Calculated properties

r2SCAN predicts that P interstitial migration in TiSi in Pnma, no. 62 (highest-energy transition state of 3D migration, P with 3 Si and 3 Ti neighbors, host Ti off-site) (remark: rough, from a coarse k-mesh) has a relaxation volume of 22.5 Å^3.
optB88-vdW//rev-vdW-DF2 predicts that Mo(CO)6* on CO-precovered Si-terminated t-MoSi2(112) (8.5 CO per nm²) (slab area 1.65 × 10⁻¹⁴ cm² per cell) (remark: the same calculation in rev-vdW-DF2 missed its lab check on clean surfaces; the surface itself rearranges; the layer rearranges into a lower form than its reference; an adsorbed state may be short-lived; may include a further rebuilding of the surface; the layer is metastable) has a binding energy to the surface (negative if bound) of -0.08 eV and a ΔE_ads relative to the clean surface (positive = weaker adsorption) of 0.56 eV.
HSE06 on r2SCAN geometries predicts that a Ga atom (bonded to 5 O at 1.83 to 2.33 Å) in amorphous Ga-Zn oxide (Ga:Zn = 1:1) (defect-free, quenched sample 8) (remark: such values missed their lab check; a learned potential made the glass) has a ⁷¹Ga quadrupole coupling C_Q (eQV_zz/h) of 21.3 MHz.
HSE06 on r2SCAN geometries predicts that cubic BN (F-43m) with Sn on 3.12% of the B sites (2.7×10²¹ cm⁻³) (periodic array of neutral dopants, at the undoped r2SCAN lattice, no spin-orbit coupling) (remark: this method missed its lab check) has a calculated carrier-induced bandgap shift at matched electron density (undoped host, uniform neutralising background) of -0.117 eV, an optical mass m_opt with the donors replaced by host atoms and jellium at the same free-electron count of 0.420 m0 and a Drude plasma frequency of the pristine host with the same electron concentration and a uniform compensating background of 2.95 eV.